Simulation summary

r2SCAN+rVV10 gives FeI4Rb2 (space group P21) a largest spin moment on one atom of 3.512 μB.
EV93 predicts that M'-type dysprosium orthotantalate (remark: not the ground state) has a largest spin moment on one atom of 4.835 μB.
r²SCAN predicts that a sheet of Mn2NiO8 (space group P-3) (3L) has a largest spin moment on one atom of 1.496 μB.
HISS gives the (010) surface of In2MnZr2S6 (space group C2/m) (5.4 Å film) (remark: not the ground state) a largest spin moment on one atom of 4.242 μB.
r²SCAN gives the Fe2Nb2O7(010) surface (space group C2/m) (film thickness 8.1 Å) a largest spin moment on one atom of 3.474 μB.
r²SCAN gives FeNb2O6 (ferrous niobate) (space group C2/m) a largest spin moment on one atom of 3.635 μB. In the lab, FeNb2O6 (Pbcn) shows an ordered moment of 3.87 μB (for Fe, 4.2 K).
r²SCAN predicts that a (100) film of KMnF3 (about 9 Å thick, with Br for the outermost F) has a largest spin moment on one atom of 4.414 μB.
MS-PBEl predicts that MnRhCl6 (space group C2) has a largest spin moment on one atom of 3.795 μB.
HSE06+D3(BJ) predicts that Cl2ITi (space group Cmcm) (remark: doubtful: the cell's symmetry or starting geometry may have kept it from a lower structure) has a largest spin moment on one atom of 0.216 μB.
HSE predicts that the O8Sc2V3(100) surface (space group C2/m) (film thickness 14.9 Å) has a largest spin moment on one atom of 1.605 μB.
r²SCAN gives S substituting for F in InCdGaF6 (space group P312) (1 in 18) (remark: doubtful: the result may have an error that comes from the set-up or the analysis) a largest spin moment on one atom of 0.241 μB.
r2SCAN+rVV10 predicts that a Cr atom occupying a Bi lattice site in Bi2O2Se (bismuth oxyselenide) (space group I4/mmm) (1 of 10 replaced) (remark: doubtful: the result may have an error that comes from the set-up or the analysis) has a largest spin moment on one atom of 2.706 μB.
HSE06+D3(BJ) gives a sheet of SbVS4 (space group C2/m) (1 layer) a largest spin moment on one atom of 1.774 μB.
LDA+U predicts that EuHBr (europium hydride bromide) (space group P4/nmm) has a largest spin moment on one atom of 6.748 μB.
DFT-LDA predicts that MgO3V (space group Cmcm) has a largest spin moment on one atom of 0.962 μB.
SCAN+rVV10 predicts that inverse spinel nickel(II) aluminate (space group Imma) has a largest spin moment on one atom of 1.655 μB.